DFT results

ScInO3 in Pna2_1 by GGA-PBEsol (remark: doubtful: it includes the strain energy of another functional's geometry) → mixing energy relative to In2O3 and Sc2O3 in the Pbcn structure 18.58 meV per atom